Simulation summary

monoclinic HfO2 [P21/c], S on O's site next to Sn on Hf's site, charge +2, on the O site with 3 Hf at 2.04 to 2.14 Å, atom: S with 1 O at 1.72 Å and 4 Hf at 2.48 to 3.30 Å, part of the defect / r2SCAN ΔSCF (remark: such values missed their lab check, which had only other elements) / ΔEB(S 2p) relative to S_O (q = 0) 3.08 eV / initial-state component of the S 2p XPS chemical shift, referenced to sulfur substituting for oxygen in the 0 charge state 3.00 eV / S 2p XPS shift due to final-state effects (referenced to sulfur substituting for oxygen in the 0 charge state) 0.08 eV